{"compound": "tetragonal CsRb3Sr4Sb4", "space_group": "I4mm", "method": "PET-OMAD-S (machine-learned potential)", "bulk modulus [GPa]": 16}
{"compound": "rhombohedral ZnBi2MnO6", "space_group": "R3", "system": "Zn_Bi (q = 0) defect (site 1 of 2), 30-atom supercell, elemental reference states", "method": "r²SCAN", "formation energy [eV]": 1.06}